Calculated properties

[GGA-PBEsol] Al self-diffusion in bulk Al (remark: the same calculation in r2SCAN missed its lab check): migration barrier of the Al vacancy = 0.63 eV, migration barrier of the Al self-interstitial = 0.11 eV